First-principles data

MACE-MPA-0 (machine-learned potential) gives Zr3SiGe2O12 (P2) (remark: without LO-TO splitting) a highest Γ-point phonon frequency of 942 1/cm. PBE+D3(BJ) gives Mo3ReS8 (Imm2) (-1.5% biaxial strain in the (010) plane) an atomic volume of 16.8 Å³/atom. GLLB-SC gives ordered In0.625Al0.375P0.875As0.125 (Cm) a calculated minimum direct band gap of 2.327 eV. DFT-LDA predicts that RuNiGe4 (R-3m) has a density of states within about 0.2 eV of the Fermi energy of 0.496 states/eV per atom.